DFT results

PBEsol predicts that HfZr5N6 (space group P6_3/mcm, #193) has a mass density of 8.47 g/cm³, a ΔE vs. competing phases of 0 meV/atom and a density of states at the Fermi level of 0.11 per eV per atom.
r2SCAN gives Co8Pt3 (space group I4/mmm, #139) a mass density of 13.06 g/cm³, a ΔE vs. competing phases of 84 meV/atom, an E_coh of 5.02 eV per atom and a density of states at the Fermi level of 0.75 per eV per atom.
r2SCAN predicts that KBi2CuS4 (space group Cmc2_1, #36) has a mass density of 5.41 g/cm³, a ΔE vs. competing phases of 1 meV/atom and an E_coh of 3.29 eV per atom.
r2SCAN predicts that Tb4Rh7Sb6 (space group Im-3m, #229) has a mass density of 10.33 g/cm³, a ΔE vs. competing phases of -37 meV/atom and a density of states at the Fermi level of 0.47 per eV per atom.
r2SCAN+D4 predicts that Hf3Te2 (space group I4/mmm, #139) has a mass density of 10.43 g/cm³, a ΔE vs. competing phases of -35 meV/atom and a density of states at the Fermi level of 0.37 per eV per atom.
r2SCAN gives WMn2B4 (space group Immm, #71) a mass density of 9.36 g/cm³, an E_coh of 5.97 eV per atom and a density of states at the Fermi level of 0.30 per eV per atom.
r2SCAN predicts that C15 ZrFe2 (space group Fd-3m) has a mass density of 7.53 g/cm³, a ΔE vs. competing phases of -80 meV/atom, an E_coh of 5.21 eV per atom and a density of states at the Fermi level of 0.60 per eV per atom. Measurements on it find a density of 7614 kg/m³, or 7.614 g/cm³ (C15 Laves, polycrystal, theoretical density from lattice constant, XRD).
r2SCAN predicts that Ta3Sb (space group Pm-3n, #223) has a mass density of 15.09 g/cm³, an E_coh of 6.77 eV per atom and a density of states at the Fermi level of 0.298 per eV per atom.
r2SCAN gives Y5ScN6 (space group C2/m, #12) a mass density of 5.62 g/cm³, a ΔE vs. competing phases of 35 meV/atom and an E_coh of 6.41 eV per atom.
r2SCAN+rVV10 predicts that β-NaFeO2-type MgSiN2 has a mass density of 3.16 g/cm³, a ΔE vs. competing phases of -215 meV/atom and an E_coh of 5.48 eV per atom. When it is measured, the density is 3.12 g/cm³ (X-ray density, X-ray powder diffraction).
r2SCAN gives arcanite (K2SO4) a mass density of 2.69 g/cm³, a ΔE vs. competing phases of -201 meV/atom and an E_coh of 4.34 eV per atom. Experimentally, K2SO4 (Pnma) has a density of 2.66 g/cm³ (arcanite).
r2SCAN predicts that Cu3GaS4 (space group I-42m) has a mass density of 4.49 g/cm³, a ΔE vs. competing phases of 0 meV/atom, an E_coh of 3.79 eV per atom and a density of states at the Fermi level of 0.74 per eV per atom.
r2SCAN predicts that ThMgC (space group P4/nmm) has a mass density of 7.29 g/cm³, a ΔE vs. competing phases of -26 meV/atom, an E_coh of 5.39 eV per atom and a density of states at the Fermi level of 0.25 per eV per atom.
r2SCAN+U predicts that NiV9O15 (space group P-1, #2) has a mass density of 5.00 g/cm³, a ΔE vs. competing phases of 16 meV/atom and a density of states at the Fermi level of 0.21 per eV per atom.
r2SCAN gives CoTeO3 (space group Pbca, #61) a mass density of 5.48 g/cm³, a ΔE vs. competing phases of 55 meV/atom and an E_coh of 4.20 eV per atom.
r2SCAN predicts that Al2SbP (space group I-42d, #122) has a mass density of 3.49 g/cm³, a ΔE vs. competing phases of 39 meV/atom and an E_coh of 3.75 eV per atom.